{"formula": "CdMgS2Se4Zn4", "sg": "P1, No. 1", "xc": "WC", "energy relative to the composition-weighted average of MgZn2SSe2 and CdZn2SSe2 in their Cm forms [meV atom⁻¹]": -0.346}
{"formula": "GaMgZn", "sg": "C2/m, No. 12", "xc": "PET-MAD-S 1.6 (machine-learned potential)", "arithmetic mean of the Voigt and Reuss shear moduli [GPa]": 19.80, "Hill Young's modulus E_H [GPa]": 53.80, "Poisson's ratio ν_H in the Hill approximation": 0.358, "v_L (polycrystal) [km/s]": 4.221, "transverse sound velocity v_t of the polycrystalline aggregate [km/s]": 1.983, "Debye temperature (elastic) [K]": 255.8}
{"formula": "Nb2PdAl3", "sg": "P63/mmc", "case": "(10-10) surface, 13.5 Å film", "xc": "vdW-DF-C09", "density of electronic states g(E) within roughly 0.2 eV on either side of the Fermi level [states/eV per atom]": 0.592}
{"formula": "Al2Ga2In3P7", "sg": "R3m, No. 160", "case": "neutral indium-on-gallium antisite (site 2 of 2), 42 atoms per supercell, pure elements as reference", "xc": "MACE-MPA-0 (machine-learned potential)", "defect formation energy [eV]": 0.35}
{"formula": "Ga2In2SSe3", "sg": "P3m1, No. 156", "case": "neutral selenium vacancy (site 5 of 6), 48 atoms per supercell, pure elements as reference", "xc": "MACE-MPA-0+D3(BJ) (machine-learned potential)", "remark": "doubtful", "defect formation energy [eV]": 2.98}
{"formula": "ZrFeNiSi2", "sg": "I-4m2", "case": "neutral Fe vacancy, 25-atom cell", "xc": "r2SCAN+SOC", "density of electronic states g(E) within roughly 0.4 eV on either side of the Fermi level [states/eV per atom]": 0.495}
{"formula": "(010)-oriented Co6FeGa3 surface", "sg": "P2_1/m, No. 11", "case": "4.0 Å thick", "xc": "vdW-DF-cx", "density of electronic states g(E) within roughly 0.2 eV on either side of the Fermi level [states/eV per atom]": 1.229, "DOS spin polarization near E_F [%]": -57.20, "largest on-site spin moment [μ_B]": 2.740}
{"formula": "Mo3Ti4", "sg": "Cm, No. 8", "xc": "DFT-r2SCAN", "volume [Å3/atom]": 16.2}
{"formula": "NbO8TiW2", "case": "slab cut parallel to the (010) plane, film thickness ~10 Å, plane indexed on the ordered lattice, S replacing the outermost O atoms", "xc": "DFT-r2SCAN", "WF [eV]": 4.88}
{"formula": "RuRh4", "sg": "R-3m", "case": "(10-11) surface, 4.6 Å film", "xc": "DFT-r2SCAN", "density of electronic states g(E) within roughly 0.2 eV on either side of the Fermi level [states/eV per atom]": 1.766}
{"formula": "Ag3Au12Mn", "sg": "P4/mmm, No. 123", "case": "neutral manganese-on-gold antisite (site 3 of 5), 32 atoms per supercell, pure elements as reference", "xc": "DFT-PBEsol", "defect formation energy [eV]": 0.19}
{"formula": "AsCs4MgP", "sg": "R3m, No. 160", "xc": "r2SCANh", "energy relative to the composition-weighted average of Cs4MgAs2 and Cs4MgP2 in their R-3m forms [meV atom⁻¹]": 0.614}
{"formula": "ScO2", "sg": "C2/m", "case": "(010) surface, 6.7 Å film", "xc": "DFT-HSE06", "calculated direct band gap [eV]": 4.344}
{"formula": "MoTi2", "sg": "I4/mmm, No. 139", "case": "substitutional zirconium on the titanium site, 1 of 18 replaced", "xc": "DFT-r2SCAN", "ΔE_sub [eV]": 0.18}
{"formula": "Nb4Pd5", "sg": "I4/mmm, No. 139", "case": "neutral palladium vacancy (next to 6 Nb and 6 Pd), niobium-rich, 27 atoms/cell", "xc": "r2SCAN+SOC", "defect formation energy [eV]": 1.51}
{"formula": "Mg2SiSnSr", "sg": "I4mm, No. 107", "case": "substitutional germanium on the tin site, 1 of 5 replaced", "xc": "optB88-vdW", "density of electronic states g(E) within roughly 0.4 eV on either side of the Fermi level [states/eV per atom]": 0.287}
{"formula": "O6SnSr2Ti", "sg": "Fm-3m, No. 225", "xc": "SCAN", "volume [Å3/atom]": 12.7}
{"formula": "O7ScTi2Y", "sg": "C2, No. 5", "xc": "DFT-r2SCAN", "calculated maximum gap around the Fermi energy [eV]": 4.237, "calculated highest occupied to lowest unoccupied eigenvalue gap [eV]": 4.237}
{"formula": "Ag3Sr2Zn", "sg": "Fmmm, No. 69", "xc": "BEEF-vdW", "density of electronic states g(E) within roughly 0.4 eV on either side of the Fermi level [states/eV per atom]": 0.515}
{"formula": "CsCl-type HfRu", "xc": "DFT-r2SCAN", "density of electronic states g(E) within roughly 0.2 eV on either side of the Fermi level [states/eV per atom]": 0.182, "average Fermi velocity [10⁵ m/s]": 7.856}
{"formula": "Ge2P2Sr", "sg": "R-3m, No. 166", "xc": "MS0", "density of electronic states g(E) within roughly 0.4 eV on either side of the Fermi level [states/eV per atom]": 0.074}
{"formula": "Sc2TeS", "sg": "P63/mmc", "xc": "DFT-r2SCAN", "density of electronic states g(E) within roughly 0.4 eV on either side of the Fermi level [states/eV per atom]": 0.397}
{"formula": "Cs5CuSb2", "sg": "R-3m, No. 166", "xc": "r2SCAN+rVV10", "calculated E_gap [eV]": 1.24}
{"formula": "(11-20)-oriented AgAl6NiPt2 surface", "sg": "P3m1, No. 156", "case": "4.2 Å thick", "xc": "DFT-HSE06", "calculated E_gap [eV]": 0.00}